Computed values

Cu3Au-type Pt3In, ε = +3.6% along [001], all other strain components zero by HSE06 => calculated band gap 0.00 eV; vs experimental value: unstrained Pt3In (Cu3Au type, Pm-3m): band gap 0 eV (a metal, no gap)
Rb-Sr-Mg-Bi compound Rb2SrMgBi2 in P-4m2 by PBEsol => lowest optical phonon at the zone centre (negative if imaginary) 44.62 cm⁻¹
indium gallium aluminum phosphide InGa2AlP4 in C2/m by GFN1-xTB (tight binding) => volume 18.7 Å³ per atom
magnesium mercury sulfide Mg5Hg3S8 in P3m1 by WC => hole mass (harmonic mean over directions) 0.406 m_e
Pd8Ag in I4/mmm by PBEsol => bulk modulus 193 GPa
barium cadmium aluminum oxide Ba2CdAl2O6 in C2/m by HSE06 (remark: without LO-TO splitting) => highest zone-center phonon 929 cm⁻¹
cubic cadmium peroxide, (110) biaxial strain, ε_∥ = -3.6%, ε_⊥ = 0 by PBEsol => static dielectric constant 9.6
Cr-Au compound CrAu3 in Pm-3m by r2SCAN => volume 17.1 Å³ per atom
calcium gold arsenide CaAu2As2 in I4/mmm by MACE-MPA-0 (machine-learned potential) (remark: doubtful: it relaxed to a cell whose proportions differ from the given one's by over 8%; without LO-TO splitting) => highest zone-center phonon 193 cm⁻¹
Lu2AsTe in R-3m by r2SCAN => volume 25.1 Å³ per atom
zinc rhodium fluoride ZnRhF6 in R-3, +2.4% (0001) biaxial strain by r2SCAN => magnetic moment 0.12 μB per atom
In7PAs6 in R3m by HSE06 => calculated band gap 0.49 eV